DFT results

r2SCAN predicts that potassium tantalum oxide (K$_{3}$Ta$_{12}$O$_{31}$) in Pm, #6 has a reflectivity difference ΔR between polarisations at λ = 633 nm of 1 points, an average interband ε$_{2}$ from 800 to 2500 nm of 0.0, a volume-normalized absorption cross-section of a small spherical particle in water, averaged over λ = 700–1350 nm of 0.268 μm² per μm³ and a volume-normalized absorption cross-section of a small spherical particle in water, averaged over λ = 400–700 nm of 0.2 μm² per μm³.
r2SCAN+rVV10 gives KSrCu2Te4 in I4mm a reflectivity difference ΔR between polarisations at λ = 633 nm of 35 points and a CIELAB a* − b* of 22.1.
r2SCAN+rVV10 gives K$_{2}$Sb$_{3}$S$_{6}$ in C2/m, #12 (wavelength: 633, thickness: 10) a reflectivity difference ΔR between polarisations at λ = 633 nm of 4 points.
r2SCAN+U gives cubic BaFeO3 in Pm-3m (wavelength: 633, thickness: 10) a reflectivity difference ΔR between polarisations at λ = 633 nm of 0 points, a volume-normalized absorption cross-section of a small spherical particle in water, averaged over λ = 400–700 nm of 20.2 μm² per μm³, a volume-normalized absorption cross-section of a small spherical particle in water, averaged over λ = 700–1350 nm of 13.7 μm² per μm³ and an average interband ε$_{2}$ from 800 to 2500 nm of 7.1.
r2SCAN+rVV10 gives La2SnO2 in I4/mmm a reflectivity difference ΔR between polarisations at λ = 633 nm of 22 points.
r2SCAN gives Y$_{3}$TeSe$_{3}$ in I4$_{1}$32, #214 a reflectivity difference ΔR between polarisations at λ = 633 nm of 0 points, an average interband ε$_{2}$ from 800 to 2500 nm of 2.1, a volume-normalized absorption cross-section of a small spherical particle in water, averaged over λ = 700–1350 nm of 13.5 μm² per μm³ and a volume-normalized absorption cross-section of a small spherical particle in water, averaged over λ = 400–700 nm of 2.4 μm² per μm³.
r2SCAN predicts that cubic perovskite BaNbO3 in Pm-3m has a reflectivity difference ΔR between polarisations at λ = 633 nm of 0 points, an average interband ε$_{2}$ from 800 to 2500 nm of 0.2, a volume-normalized absorption cross-section of a small spherical particle in water, averaged over λ = 700–1350 nm of 52.4 μm² per μm³ and a volume-normalized absorption cross-section of a small spherical particle in water, averaged over λ = 400–700 nm of 7.8 μm² per μm³.
r2SCAN gives strontium zinc germanide (Sr$_{2}$Zn$_{3}$Ge) in Pmm2, #25 (wavelength: 633, thickness: 10) a reflectivity difference ΔR between polarisations at λ = 633 nm of 45 points.
r2SCAN predicts that Cu2MnTe3 in Imm2 has a reflectivity difference ΔR between polarisations at λ = 633 nm of 3 points, an average interband ε$_{2}$ from 800 to 2500 nm of 7.8, a volume-normalized absorption cross-section of a small spherical particle in water, averaged over λ = 700–1350 nm of 25.3 μm² per μm³ and a volume-normalized absorption cross-section of a small spherical particle in water, averaged over λ = 400–700 nm of 16.9 μm² per μm³.
r2SCAN gives Ho3InN in Pm-3m a reflectivity difference ΔR between polarisations at λ = 633 nm of 0 points and a CIELAB a* − b* of -8.3.
r2SCAN gives scandium titanium nitride (ScTiN$_{2}$) in R$\bar{3}$m, #166 (wavelength: 633, thickness: 10) a reflectivity difference ΔR between polarisations at λ = 633 nm of 7 points.
r2SCAN predicts that gallium selenide (Ga$_{11}$Se$_{16}$) in P$\bar{4}$m2, #115 has a reflectivity difference ΔR between polarisations at λ = 633 nm of 0 points, an average interband ε$_{2}$ from 800 to 2500 nm of 0.7, a volume-normalized absorption cross-section of a small spherical particle in water, averaged over λ = 700–1350 nm of 1.07 μm² per μm³ and a volume-normalized absorption cross-section of a small spherical particle in water, averaged over λ = 400–700 nm of 3.9 μm² per μm³.